Computed values

Calculations on the point defect Fe_{Ga} (site 2 of 3) in monoclinic ordered In0.4Ga0.6P0.2As0.8 (Cm) (1 out of 9) with r²SCAN (remark: doubtful) yield a substitution energy of 1.5 eV.

With GGA-PBE, we obtain for Sn substituting for Al in SrAl2Si2 (P-3m1) (1 in 12) a substitution energy of 0.7 eV.

With GGA-PBE, we obtain for the point defect Si_{Al} in orthorhombic Al1 As1 B2 P2 (Imm2) (1 out of 5) (remark: doubtful: it includes the strain energy of another functional's geometry) a substitution energy of 1.1 eV.

Calculations on Si substituting for Ga (next to 4 As) in InGaPAs (P3m1) (1 in 9) with MACE-MPA-0 (machine-learned potential) yield a substitution energy of 0.8 eV.

Calculations on the point defect Nb_{Ta} in 6H-Ba4Ta2O9 (P63/m) (1 out of 4) with GGA-PBEsol yield a substitution energy of 0.6 eV.

Calculations on the point defect Li_{Ni} in beta-nickel monoaluminide (1 out of 16) with PET-OMat-S (machine-learned potential) yield a substitution energy of 0.8 eV.

With PET-OMAD-S (machine-learned potential), we obtain for P substituting for S (site 1 of 4) in TaMoS4 (P-3m1) (1 in 24) (remark: doubtful: it includes the strain energy of another functional's geometry) a substitution energy of 2.0 eV.

With rVV10, we obtain for the point defect Sb_{Mo} in monoclinic ordered W0.5Mo0.5STe (Cm) (1 out of 6) a substitution energy of 4.2 eV.

With DFT-LDA, we obtain for Mo substituting for Zr in Hf3ZrN4 (Pm-3m) (1 in 4) (remark: doubtful: it includes the strain energy of another functional's geometry) a substitution energy of 3.1 eV.

Calculations on Zn substituting for In in InGaS2 (P63mc) (1 in 8) with DFT-LDA (remark: doubtful: it includes the strain energy of another functional's geometry) yield a substitution energy of 0.6 eV.

Calculations on the point defect Lu_{Ba} in tetragonal Ba2 O6 Sn1 Zr1 (P4/mmm) (1 out of 6) with r²SCAN (remark: doubtful: it includes the strain energy of another functional's geometry) yield a substitution energy of 1.8 eV.

With PBE+D3(BJ), we obtain for the point defect Sb_{Mo} (next to 6 S) in hexagonal Mo1 S1 Se1 (P-6m2) (1 out of 8) a substitution energy of 4.7 eV.

With GGA-PBE, we obtain for Pd substituting for Co in YCoGa5 (P4/mmm) (1 in 4) a substitution energy of -0.4 eV.

With MACE-MPA-0 (machine-learned potential), we obtain for Si substituting for As (site 3 of 3) in Ga6PNAs3Sb (P1) (1 in 12) a substitution energy of 1.0 eV.

With rVV10, we obtain for the point defect Ag_{Ru} in tetragonal Al2 Ru1 (I4/mmm) (-0.5% biaxial strain in the (001) plane, 1/9 doping) (remark: doubtful: it includes the strain energy of another functional's geometry) a substitution energy of 2.8 eV.

With PBE+D3(BJ), we obtain for the point defect Ge_{Ga} in rhombohedral IGZO (R3m) (1 out of 4) (remark: doubtful: it includes the strain energy of another functional's geometry) a substitution energy of 1.7 eV.

Calculations on the point defect Sb_{Si} in cubic C3 Ge1 Si4 (P-43m) (1 out of 16) with DFT-LDA (remark: doubtful: it includes the strain energy of another functional's geometry) yield a substitution energy of 2.2 eV.

Calculations on the point defect Ta_{Zr} in orthorhombic Cl4 N4 Sn1 Ti1 Zr2 (Fmm2) (1 out of 6) with PBE+D3(BJ) yield a substitution energy of 1.4 eV.

Calculations on the point defect Ti_{Y} in cubic F6 Sc1 Y1 (Fm-3m) (1 out of 4) with MACE-MPA-0 (machine-learned potential) yield a substitution energy of 3.3 eV.

With GGA-PBEsol, we obtain for the point defect P_{Se} in tetragonal N2 Se1 Th2 (I4/mmm) (1 out of 5) a substitution energy of 2.7 eV.

Calculations on the point defect S_{Sb} (site 3 of 6) in monoclinic As1 Ga7 Sb6 (Cm) (1 out of 18) with GGA-PBE yield a substitution energy of -0.1 eV.

With PBE+D3(BJ), we obtain for the point defect Ge_{Al} (site 3 of 4) in rhombohedral ordered AlP0.75As0.25 (R3m) (1 out of 16) (remark: doubtful: it includes the strain energy of another functional's geometry) a substitution energy of 1.8 eV.

With PET-OMat-S (machine-learned potential), we obtain for the point defect Pb_{Ga} (site 2 of 3) in monoclinic ordered Ga1.5Al0.5O3 (Cm) (1 out of 9) a substitution energy of 4.1 eV.

With TPSS, we obtain for Ga substituting for Ge in GeSi3C3Sn (P3m1) (1 in 4) (remark: doubtful: it includes the strain energy of another functional's geometry) a substitution energy of -0.3 eV.

With PET-OMat-S (machine-learned potential), we obtain for the point defect Bi_{W} (site 2 of 2) in orthorhombic ordered Ta0.5Nb0.5WS4 (Pmm2) (1 out of 4) (remark: doubtful: it includes the strain energy of another functional's geometry) a substitution energy of 5.1 eV.

With GGA-PBE, we obtain for the point defect Pb_{Ga} (site 3 of 3) in monoclinic Ga3 Mg2 O8 Sc1 (Cm) (1 out of 6) a substitution energy of 4.4 eV.

With GGA-PBEsol, we obtain for the point defect Ge_{Ga} in orthorhombic ordered Ga0.5Al0.5As0.5Sb0.5 (Pmm2) (1 out of 8) a substitution energy of 1.0 eV.

With r²SCAN, we obtain for S substituting for Cl in Na3OCl (Pm-3m) (1 in 8) a substitution energy of 2.5 eV.

Calculations on the point defect S_{N} (site 2 of 2) in β-silicon nitride (P63/m) (1 out of 16) with DFT-LDA (remark: doubtful: it includes the strain energy of another functional's geometry) yield a substitution energy of 6.0 eV.

Calculations on the point defect Ba_{K} in trigonal Cl3 K2 Na1 (P-3m1) (1 out of 8) with GGA-PBEsol yield a substitution energy of 1.0 eV.

With GGA-PBEsol, we obtain for the point defect Ge_{As} in lautite (CuAsS) (Pnma) (1 out of 8) a substitution energy of -0.3 eV.

Calculations on the point defect Ge_{Ga} in hexagonal gallium(II) telluride (P63/mmc) (1 out of 16) with PBE+D3(BJ) (remark: doubtful) yield a substitution energy of 1.0 eV.